First-principles data

| crystal | symmetry | method | result |
|---|---|---|---|
| trigonal Hf3TiAs4 | P3m1 | PBEsol | elastic tensor component C33 217.7 GPa; elastic tensor component C44 127.2 GPa; ν (Hill average) 0.270; aggregate compressional wave velocity V_P 4.848 km/s; transverse elastic wave velocity in the polycrystal 2.722 km/s; elastic Debye temperature θ_D 340.0 K |
| tetragonal CaCuPtGe2 | I-4m2 | PBEsol | elastic tensor component C33 160.2 GPa; elastic tensor component C44 27.45 GPa; ν (Hill average) 0.368; aggregate compressional wave velocity V_P 4.057 km/s; transverse elastic wave velocity in the polycrystal 1.854 km/s; elastic Debye temperature θ_D 238.2 K |
| Hf4TiN4 | I4/m | PBEsol | elastic tensor component C33 469.9 GPa; elastic tensor component C44 116.3 GPa; ν (Hill average) 0.263; aggregate compressional wave velocity V_P 5.820 km/s; transverse elastic wave velocity in the polycrystal 3.301 km/s; elastic Debye temperature θ_D 475.1 K |
| hexagonal Ca5Ir3O12 | P-62m | PBEsol | elastic tensor component C33 373.0 GPa; elastic tensor component C44 59.10 GPa; ν (Hill average) 0.279; aggregate compressional wave velocity V_P 5.795 km/s; transverse elastic wave velocity in the polycrystal 3.210 km/s; elastic Debye temperature θ_D 465.3 K |
| trigonal CsGeSbBr6 | P312 | r²SCAN | elastic tensor component C33 12.10 GPa; elastic tensor component C44 4.94 GPa; ν (Hill average) 0.358; aggregate compressional wave velocity V_P 2.177 km/s; transverse elastic wave velocity in the polycrystal 1.023 km/s; elastic Debye temperature θ_D 99.00 K |
| rhombohedral Nb4W3 | R-3m | PBEsol | elastic tensor component C33 312.8 GPa; elastic tensor component C44 83.24 GPa; ν (Hill average) 0.370; aggregate compressional wave velocity V_P 5.013 km/s; transverse elastic wave velocity in the polycrystal 2.274 km/s; elastic Debye temperature θ_D 299.5 K |
| MgHgGePbP4 | I-4 | r²SCAN | elastic tensor component C33 82.83 GPa; elastic tensor component C44 42.28 GPa; formation energy referenced to the I-4 phases of Hg2GePbP4 and Mg2GePbP4 0.815 meV per atom; ν (Hill average) 0.291; aggregate compressional wave velocity V_P 4.427 km/s; transverse elastic wave velocity in the polycrystal 2.403 km/s |
| rhombohedral Mg3Y4Bi | R-3m | PBEsol | elastic tensor component C33 109.3 GPa; elastic tensor component C44 20.68 GPa; ν (Hill average) 0.294; aggregate compressional wave velocity V_P 3.994 km/s; transverse elastic wave velocity in the polycrystal 2.156 km/s; elastic Debye temperature θ_D 240.3 K |
| trigonal Ti4V2C3N3 | P3m1 | PBEsol | elastic tensor component C33 545.1 GPa; elastic tensor component C44 227.8 GPa; ν (Hill average) 0.219 |
| tetragonal LiCd2GaSe4 | I-42m | PBEsol | elastic tensor component C33 56.35 GPa; elastic tensor component C44 23.92 GPa; highest phonon frequency at q = 0 for the cell used in the calculation 328.7 cm^-1; ν (Hill average) 0.340; aggregate compressional wave velocity V_P 3.629 km/s; transverse elastic wave velocity in the polycrystal 1.787 km/s |
| tetragonal Zr2Nb2CN | P4mm | PBEsol | elastic tensor component C33 301.5 GPa; elastic tensor component C44 63.41 GPa; ν (Hill average) 0.308 |
| rhombohedral Co2MoSi3 | R3m | PBEsol | elastic tensor component C33 379.4 GPa; elastic tensor component C44 102.2 GPa; ν (Hill average) 0.278; aggregate compressional wave velocity V_P 7.519 km/s; transverse elastic wave velocity in the polycrystal 4.167 km/s; elastic Debye temperature θ_D 584.7 K |
| hexagonal Mg2Al3B10 | P6/mmm | PBEsol | elastic tensor component C33 409.9 GPa; elastic tensor component C44 39.90 GPa; ν (Hill average) 0.226 |
| tetragonal LaRhSiN | P4/nmm | PBEsol | elastic tensor component C33 315.2 GPa; elastic tensor component C44 75.91 GPa; ν (Hill average) 0.295; aggregate compressional wave velocity V_P 5.978 km/s; transverse elastic wave velocity in the polycrystal 3.220 km/s; elastic Debye temperature θ_D 424.0 K |
| AgCu5 | P4/mmm | r²SCAN | elastic tensor component C33 158.6 GPa; elastic tensor component C44 79.23 GPa; ν (Hill average) 0.369; aggregate compressional wave velocity V_P 4.644 km/s; transverse elastic wave velocity in the polycrystal 2.118 km/s; elastic Debye temperature θ_D 306.6 K |
| tetragonal V2Co2Zn | P4/mbm | r²SCAN | elastic tensor component C33 301.9 GPa; elastic tensor component C44 79.62 GPa; ν (Hill average) 0.346; aggregate compressional wave velocity V_P 6.188 km/s; transverse elastic wave velocity in the polycrystal 3.005 km/s; elastic Debye temperature θ_D 437.6 K |
| Zr2TaGe2 | P4/mbm | HSE06 | elastic tensor component C33 238.2 GPa; elastic tensor component C44 123.5 GPa; ν (Hill average) 0.231; aggregate compressional wave velocity V_P 5.718 km/s; transverse elastic wave velocity in the polycrystal 3.382 km/s; elastic Debye temperature θ_D 423.8 K |
| Ti5Ru4Cu | P4/m | PBEsol | elastic tensor component C33 379.9 GPa; elastic tensor component C44 86.25 GPa; ν (Hill average) 0.322; aggregate compressional wave velocity V_P 6.262 km/s; transverse elastic wave velocity in the polycrystal 3.211 km/s; elastic Debye temperature θ_D 443.3 K |
| tetragonal Pt4AuCu | P4/mmm | PBEsol | elastic tensor component C33 276.6 GPa; elastic tensor component C44 72.79 GPa; ν (Hill average) 0.390; aggregate compressional wave velocity V_P 4.060 km/s; transverse elastic wave velocity in the polycrystal 1.725 km/s; elastic Debye temperature θ_D 236.8 K |
| RuCuAl3 | I4mm | PBEsol | elastic tensor component C33 253.6 GPa; elastic tensor component C44 104.4 GPa; ν (Hill average) 0.276; aggregate compressional wave velocity V_P 6.592 km/s; transverse elastic wave velocity in the polycrystal 3.667 km/s; elastic Debye temperature θ_D 510.4 K |
| rhombohedral Pt2CuIn4 | R-3m | PBEsol | elastic tensor component C33 159.1 GPa; elastic tensor component C44 32.39 GPa; ν (Hill average) 0.403; aggregate compressional wave velocity V_P 3.415 km/s; transverse elastic wave velocity in the polycrystal 1.379 km/s; elastic Debye temperature θ_D 170.0 K |
| trigonal Ta2MoSi2C5 | P3m1 | PBEsol | elastic tensor component C33 361.2 GPa; elastic tensor component C44 54.30 GPa; ν (Hill average) 0.332 |
| tetragonal Ti2MoNi | P4/mmm | PBEsol | elastic tensor component C33 289.7 GPa; elastic tensor component C44 39.23 GPa; ν (Hill average) 0.369; aggregate compressional wave velocity V_P 5.767 km/s; transverse elastic wave velocity in the polycrystal 2.626 km/s; elastic Debye temperature θ_D 363.6 K |
| tetragonal Hf3Zn2In | P4/mmm | r²SCAN | elastic tensor component C33 146.1 GPa; elastic tensor component C44 77.19 GPa; ν (Hill average) 0.314; aggregate compressional wave velocity V_P 3.929 km/s; transverse elastic wave velocity in the polycrystal 2.046 km/s; elastic Debye temperature θ_D 255.8 K |